First-principles data

Task: estimate the HSE12 result for monoclinic CrIBr$_2$ (C2) (↑↓↑↓ spin stacking of (100) planes).
Answer: maximum atom-resolved spin moment 3.082 Bohr magnetons

Task: estimate the TASK result for monoclinic CuZrF$_6$ (P2/c).
Answer: maximum atom-resolved spin moment 0.829 Bohr magnetons

Q: What does DFT-PBEsol give for orthorhombic TaMnRhPt (Pmmm) (parallel spins)?
A: The maximum atom-resolved spin moment is 2.331 Bohr magnetons, the near-Fermi-level density of states (DOS, window half-width ≈ 0.4 eV) is 0.700 states/eV per atom and the spin polarisation near the Fermi level is -14.78 %.

Q: What does DFT-r2SCAN give for tetragonal TiMnFe$_2$Ir$_2$Al$_2$ (P$\bar{4}$m2) (P$\bar{4}$m2 configuration, 100% heteroatomic pairs) (remark: doubtful)?
A: The maximum atom-resolved spin moment is 2.986 Bohr magnetons.